DFT results

When the band of the O-H stretch of weakly hydrogen-bonded OH bonded to Si (the higher in wavenumber of 2 such; 2 modes per cell) at the reacting site before the step O-H* + Si(nPr)Cl3 → O-SiCl3* + C3H8 on α-cristobalite SiO2(101) with 4.9 single silanols per nm² (1.6 nm² cell) is calculated with PBEsol, the average length of the bonds undergoing the stretching vibration is 0.979 Å.

When the band of the N-H stretch of NH bonded to three Mo (one mode per cell) at the reacting site after the step NH2* → NH* + H* (earlier: NH2 is adsorbed alone) on bare molybdenum (110) substrate (in-plane cell area of 1.1 nm²) is calculated with r²SCAN+rVV10 (remark: the product may have lower forms), the average length of the bonds undergoing the stretching vibration is 1.019 Å and the bond-projected interatomic force constant in Cartesian coordinates is 40.4 eV/Å².